First-principles data

## OH-terminated α-cristobalite SiO$_{2}$(101) with 4.9 single Si-OH groups per nm², band of the bend of OH bonded to Si (mixed with the motion of the slab's own bonds; Si-O stretch of OH bonded to Si; 2 modes per cell) at the reacting site before the step O-HfCl3* + H2O → O-HfCl2(OH)* + HCl (earlier: HfCl4 binds at O-H and loses Cl as HCl), cell covering 1.6 square nanometres
r²SCAN+rVV10 results
remark: such values missed their lab check in r2SCAN+rVV10; less sure, as it couples to atoms that were held
min. harmonic freq. in the band: 858 cm⁻¹
harmonic wavenumber of the highest mode in the band: 875 cm⁻¹
harmonic vibrational wavenumber for light polarised along the surface normal: 874 cm⁻¹
harmonic wavenumber for an electric field parallel to the surface: 861 cm⁻¹